Simulation summary

Crystal & Symmetry & Case & Theory & Remark & Result \\
\hline
ordered MgS$_{0.5}$Te$_{0.5}$ & P3m1, #156 & +1.5% biaxial strain parallel to (0001) & PET-OMAD-S (machine-learned potential) & - & mean atomic volume 27.9 Å^3/atom \\
ordered Na$_{0.5}$K$_{0.5}$F & R$\bar{3}$m, #166 & - & PBEsol & - & ΔH$_f$ -2.68 eV atom⁻¹ \\
In4GaP2Sb3 & R3m & +2.4% biaxial strain in the (0001) plane & N12 & - & total energy per atom referenced to zero strain 10.50 meV atom⁻¹; mean in-plane stress σ$_∥$ (positive = tensile) 2.345 GPa \\
MgPbHgSnTe$_4$ & P2/m, #10 & - & PBEsol & - & elastic Debye temperature θ$_D$ 166.8 K \\
Ca2MoCuN2 & Pmmm & - & MS1 & - & net spin moment 0.40 μB per atom \\
Al$_2$SiTe & I$\bar{4}$2d, #122 & sheared by +0.75% between the [001] and [100] axes & HSE06 & without LO-TO splitting & maximum zone-center phonon frequency (no LO-TO splitting) 475 cm-1 \\
Ba$_2$IrCu & R3m, #160 & -1.5% biaxial strain parallel to (0001) & PBEsol & - & calculated band-gap energy 0.00 eV \\
AgCu$_6$Ge & P$\bar{6}$m2, #187 & - & MACE-MPA-0 (machine-learned potential) & - & G$_H$ 35.04 GPa; VRH Young's modulus 95.82 GPa; elastic stiffness constant C$_{11}$ 171.4 GPa; elastic stiffness constant C$_{12}$ 105.8 GPa; elastic stiffness constant C$_{13}$ 84.86 GPa; elastic stiffness constant C$_{33}$ 189.4 GPa \\